| Formula | Symmetry | Case | Functional | Remark | on-site magnetic moment of Li in the +3 charge state, integrated over the PAW sphere [Bohr magnetons] | on-site magnetic moment of Li in the +2 charge state, integrated over the PAW sphere [Bohr magnetons] | on-site magnetic moment of Li in the 0 charge state, integrated over the PAW sphere [Bohr magnetons] |
|---|---|---|---|---|---|---|---|
| zirconium oxide | #137 | lithium-on-zirconium substitution | r2SCAN meta-GGA | the spin is unsure; this charge state isn't settled | 0.00 | 0.00 | 0.00 |